We ran GGA-PBE on trigonal HfZr$_{2}$N$_{3}$ [P-3m1] and found that its calculated bandgap energy is 0.00 eV.
When I-AuBr is calculated with PBEsol0, the calculated bandgap energy is 2.54 eV.
We ran SCAN on tetragonal Cu$_{2}$SiPAs [P4mm] and found that its calculated bandgap energy is 0.00 eV.
When rhombohedral Nb$_{2}$CSi [R-3m] is calculated with DFT-LDA, the calculated bandgap energy is 0.00 eV.
We ran BLYP on trigonal Cd$_{3}$S$_{2}$Se [P3m1] and found that its calculated bandgap energy is 0.86 eV.
We ran GFN1-xTB (tight binding) on monoclinic HfGeSi$_{4}$N$_{8}$ [Pm] (+1.5% uniaxial strain along [010]) and found that its calculated bandgap energy is 2.14 eV.
We ran RPBE on orthorhombic Hf$_{2}$ZrSnO$_{8}$ [Pmm2] and found that its calculated bandgap energy is 3.00 eV.
When monoclinic ordered Ta$_{1.5}$Nb$_{0.5}$TiC$_{3}$ [C2] (at 10 GPa) is calculated with GGA-PBE, the calculated bandgap energy is 0.00 eV.